Crystal, Symmetry, Method, Result
RbInTe, Cmcm, r²SCAN+rVV10, quadrupole coupling size (In) 278 MHz; highest NQR line (In) 45.0 MHz; field gradient Vzz (Te) -27.6 ×10²¹ V/m²; field gradient's asymmetry (Te) 0.27
P2-sodium cobalt oxide, -, r²SCAN+U, quadrupole coupling size (Co) 6.80 MHz; highest NQR line (Co) 1.46 MHz; field gradient Vzz (O) -3.13 ×10²¹ V/m²; field gradient's asymmetry (O) 0.00; quadrupole coupling size (O) 1.94 MHz; highest NQR line (O) 0.581 MHz
La2Pd4Zn3Ge, P-4m2, DFT (r2SCAN), quadrupole coupling size (Ge) 10.2 MHz; highest NQR line (Ge) 1.70 MHz
Ba2Pt6ZnGe, C2/m, DFT (r2SCAN), quadrupole coupling size (Zn) 30.0 MHz; highest NQR line (Zn) 8.88 MHz; field gradient Vzz (Ge) -10.4 ×10²¹ V/m²; field gradient's asymmetry (Ge) 0.60; quadrupole coupling size (Ge) 49.1 MHz; highest NQR line (Ge) 7.94 MHz